DFT results

monoclinic Mo₂AgO₇ (space group P2₁), element: O | r2SCAN+U | O vacancy formation energy E_vac at the surface 0.20 eV
monoclinic SnK₂RbBS₅ (space group Cm) | r2SCAN+rVV10 | compression modulus 17 GPa
rhombohedral Hf₃MgC₂N₂ (space group R3̄m) | r2SCAN | crystallographic density D_x 10.68 g/cc | formation energy with respect to competing phases 41 meV per atom | cohesive energy per atom 7.04 eV/atom | density of states at the Fermi level 0.09 per eV per atom
orthorhombic Sn₂ZnNiYb₂ (011) surface (space group Pmc2₁) | RPBE | ΔE_N (RPBE) -0.11 eV
orthorhombic Ga₂TlLi₃O₆ (010) surface (space group Pmc2₁) | r2SCAN+rVV10 | semilocal IP 6.27 eV | semilocal electron affinity χ = E_vac − E_C 4.94 eV
tetragonal Al₃GaO₆ (space group I4₁/amd) | HSE06 | magnetic moment 0.0 μ_B/atom
Cu2Ga4O7 (space group C2/m) | r2SCAN+U | magnetic moment 0.0 μ_B/atom
GaAs3O9 (space group P21/c) | r2SCAN | ΔH_f -1.4 eV/atom
rhombohedral HgBaO₂ (space group R3̄m) | r2SCAN | crystallographic density D_x 6.44 g/cc | formation energy with respect to competing phases -171 meV per atom | cohesive energy per atom 3.82 eV/atom
orthorhombic BeZn₃S₄ (space group Pmn2₁) | HSE06 | computed bandgap energy 4.1 eV
rhombohedral TaBiLi₂O₆ (0001) surface (space group R3̄) | band alignment in G0W0 (on r2SCAN's bands) | G₀W₀ ionisation potential (IP) 8.25 eV | depth of the G0W0 conduction band minimum below the vacuum level at the most stable surface 4.39 eV
monoclinic tungsten sulfoselenide (WSeS) (space group C2/m) | r2SCAN+rVV10 | ΔH_f -0.8 eV/atom